Calculated properties

crystal & system & theory & remark & solution energy E_sol referenced to C-type Gd2O3 and monoclinic HfO2 [eV per Gd] \\
\hline
free-standing (-111) slab of monoclinic (P21/c) Hf0.5Zr0.5O2 with 6 cation layers & Hf and Zr in alternate planes, with 2 H2O taken up on each face, doped with 2 Gd for Hf and 1 O vacancy per 44 Å² cell, dopants in the second cation layer at the face with the higher vacuum level before doping & r2SCAN+rVV10 & not checked against measurements & 0.476 \\